Computed values

| crystal | symmetry | case | functional | remark | result |
|---|---|---|---|---|---|
| gamma-TiCu | P4/nmm | (100) surface, 9.4 Å film | DFT-PBE | - | electronic DOS in a window of about ±0.2 eV centered on the Fermi energy 0.883 states/eV per atom |
| Mg2Cu | Fddd | (010) surface, 4.5 Å film | DFT (LDA) | doubtful | electronic DOS in a window of about ±0.2 eV centered on the Fermi energy 0.485 states/eV per atom |
| Zr2TaC2N | #139 | (001) face, 20.5 Å film | DFT (r2SCAN) | - | electronic DOS in a window of about ±0.2 eV centered on the Fermi energy 0.268 states/eV per atom |
| Ti2PbBiO6 | #146 | free-standing 2D crystal, 1 layer | DFT-PBE | - | electronic DOS in a window of about ±0.2 eV centered on the Fermi energy 0.695 states/eV per atom |
| iron | #225 | (111) face, 7.9 Å film | DFT-PBEsol | - | electronic DOS in a window of about ±0.2 eV centered on the Fermi energy 1.411 states/eV per atom; spin polarization near the Fermi level 9.27 %; largest on-site spin moment 1.641 Bohr magnetons |
| CuO | P42/mmc | - | DFT-PBE | - | electronic DOS in a window of about ±0.2 eV centered on the Fermi energy 0.563 states/eV per atom; average Fermi velocity 2.926 10⁵ m/s |
| Cu | Fm-3m | (110) surface, 7.5 Å film | WC | doubtful | electronic DOS in a window of about ±0.2 eV centered on the Fermi energy 0.386 states/eV per atom |